ωB97M-V/C-PCM//B3LYP-D4 predicts that the Ga-As bond-breaking step in wet etching of GaAs (modeled by the Ga(OH)<sub>2</sub>(H<sub>2</sub>O)-AsH<sub>2</sub> cluster) by liquid water (no further explicit waters, etchant at 1 mol/L, hydrolysis) (remark: this method missed its lab check; no saddle was found, so a constrained structure stands in for it; includes the metal's uptake of water; the metal may hold too few waters) has a Gibbs free energy of TS2 (Ga–As bond cleavage) relative to the separated reactants at 25 °C of 81.5 kJ mol⁻¹.

DLPNO-CCSD(T)/CBS//B3LYP-D4 plus ωB97M-V/SMD solvation gives the wet-etch reaction in which aqueous HF<sub>2</sub>⁻ breaks the Si-Si bond of silicon modeled as a Si(SiH<sub>3</sub>)<sub>2</sub>(OH)-SiH<sub>3</sub> cluster (3 additional explicit water molecules, 1 M etchant, associative mechanism) (remark: this method missed its lab check; no saddle was found, so a constrained structure stands in for it) a Gibbs free energy of TS2 (Si–Si bond cleavage) relative to the separated reactants at 25 °C of 85.2 kJ mol⁻¹.

LC-ωPBE-D3(BJ)/SMD//B3LYP-D4 predicts that the aqueous cleavage of the Si-O bond of Si(OH)2-O in the ring Si(OH)2O(Si(OH)2O) (a cluster model of strained SiO2) by acid hydrolysis with H3O⁺ (3 further explicit waters, etchant at 1 mol/L, associative path) (remark: this method missed its lab check; the vibrations don't confirm a saddle; probably too high, as the hydronium must stay beside the bond) has a Gibbs energy change from the separated reactants to transition state 2 (Si–O bond scission accompanied by 2 hydrogen transfers) at 25 °C of 44.3 kJ mol⁻¹.

ωB97M-V/SMD//B3LYP-D4 predicts that In–N bond oxidation in InCl<sub>2</sub>(H<sub>2</sub>O)-NH<sub>2</sub> (InN cluster model) by aqueous H<sub>2</sub>O<sub>2</sub> (3 additional explicit water molecules, 1 M etchant, stepwise oxidation) (remark: this method missed its lab check; probably too high, as this functional overestimates saddles with a long O-O bond; includes the metal's uptake of water; the metal may hold too few waters) has a Gibbs energy of the second transition state relative to the separated reactants (In-O forms, N-O forms, In-N breaks and O-O breaks, 25 °C) of 132.7 kJ/mol.

PBE0-D3(BJ)/SMD//B3LYP-D4 gives OH⁻-mediated Si–N bond breaking in the Si(NH<sub>2</sub>)<sub>2</sub>F-NHSiH<sub>3</sub> cluster model of silicon nitride in water (1 further explicit water, etchant at 1 mol/L, associative path) (remark: this method missed its lab check; in ωB97M-V/SMD it lies below a neighboring minimum, so is no barrier from that side; with so few waters the separated reactants lie too high, so the etchant seems too reactive) a Gibbs free energy of the second transition state (H transfer) relative to the separated reactants at 25 °C of 14.6 kJ mol⁻¹ and a ΔG(TS3, Si–N cleavage + H transfer) vs. separated reactants at 25 °C of 18.0 kJ mol⁻¹.

PBE0-D3(BJ)/SMD//B3LYP-D4 predicts that Ge-O bond breaking by H<sub>2</sub>O<sub>2</sub>(aq), without O-O scission, in GeO<sub>2</sub> modeled as a GeF<sub>3</sub>-OGe(OH)<sub>3</sub> cluster (3 additional explicit water molecules, 1 M etchant, associative mechanism) (remark: this method missed its lab check; in ωB97M-V/SMD it lies below a neighboring minimum, so is no barrier from that side) has a Gibbs free energy of the second transition state (H transfer) relative to the separated reactants at 25 °C of -9.9 kJ mol⁻¹, a free energy of the H-transfer transition state TS4 relative to the isolated reactants at 25 °C of -10.5 kJ mol⁻¹ and a Gibbs energy change from the isolated reactants to the fifth transition state (H transfer) at 25 °C of -12.3 kJ mol⁻¹.

PBE0-D3(BJ)/SMD//B3LYP-D4 predicts that the aqueous cleavage of the Ge-O bond of GeCl(OH)2-OGeH3 (a cluster model of GeO2) by HF with H3O⁺ (3 further explicit waters, etchant at 1 mol/L, its parts already together, associative path) (remark: this method missed its lab check; in ωB97M-V/SMD it lies below a neighboring minimum, so is no barrier from that side) has a Gibbs free energy of the second transition state (H transfer) relative to the separated reactants at 25 °C of 19.2 kJ mol⁻¹.

ωB97M-V/SMD//B3LYP-D4 gives the wet-etch step in which HF in water breaks the Si-O bond of the SiO<sub>2</sub> cluster model Si(OH)<sub>3</sub>-OSiH<sub>3</sub> (2 additional explicit water molecules, 1 M etchant, associative mechanism) (remark: this method missed its lab check; in ωB97M-V/SMD it lies below a neighboring minimum, so is no barrier from that side) a Gibbs free energy of the second transition state (H transfer) relative to the separated reactants at 25 °C of 44.4 kJ mol⁻¹ and a TS3 free energy vs. free reactants (Si-O bond rupture, 25 °C) of 38.2 kJ mol⁻¹.

r2SCAN-D4/SMD//B3LYP-D4 predicts that the aqueous cleavage of the Si-N bond of Si(NHSiH3)3-NH2 (a cluster model of silicon nitride) by water (helped by H2PO4⁻) (3 further explicit waters, etchant at 1 mol/L, associative path) (remark: this method missed its lab check; in ωB97M-V/SMD it lies below a neighboring minimum, so is no barrier from that side) has a Gibbs free energy of TS2 (Si–N bond cleavage) relative to the separated reactants at 25 °C of 2.9 kJ mol⁻¹.

ωB97M-V/SMD//B3LYP-D4 predicts that H<sub>3</sub>PO<sub>4</sub>-mediated Si–O bond hydrolysis in Si(OH)<sub>2</sub>F–OSi(OH)<sub>3</sub> (SiO<sub>2</sub> cluster model) in water (3 additional explicit water molecules, 1 M etchant, associative mechanism) (remark: this method missed its lab check; in ωB97M-V/SMD it lies below a neighboring minimum, so is no barrier from that side) has a free energy of the second transition state (2 hydrogen transfers) with respect to the isolated reactants at 25 °C of 48.9 kJ mol⁻¹ and a TS3 free energy vs. free reactants (Si-O bond rupture, 25 °C) of 48.5 kJ mol⁻¹.

ωB97M-V/SMD//B3LYP-D4 predicts that the aqueous cleavage of the Sn-O bond of Sn(OH)3-OSi(OH)3 (a cluster model of a silicate of Sn) by HF with H3O⁺ (3 further explicit waters, etchant at 1 mol/L, its parts already together, a path on which the metal first binds the new group) (remark: this method missed its lab check; in ωB97M-V/SMD it lies below a neighboring minimum, so is no barrier from that side; includes the metal's uptake of water; the metal may hold too few waters; forms with a further bridge, which can be much lower, were left out) has a free energy of the second transition state (2 hydrogen transfers) with respect to the isolated reactants at 25 °C of -64.7 kJ mol⁻¹.

r2SCAN-D4/SMD//B3LYP-D4 gives the aqueous oxidation of the Ga-As bond of Ga(OH)2(H2O)-AsH2 (a cluster model of GaAs) by H2O2 with H3O⁺ (3 further explicit waters, etchant at 1 mol/L, its parts already together, multistep oxidation) (remark: this method missed its lab check; in ωB97M-V/SMD it lies below a neighboring minimum, so is no barrier from that side; includes the metal's uptake of water; the metal may hold too few waters) a free energy of the second transition state (2 hydrogen transfers) with respect to the isolated reactants at 25 °C of -295.3 kJ mol⁻¹.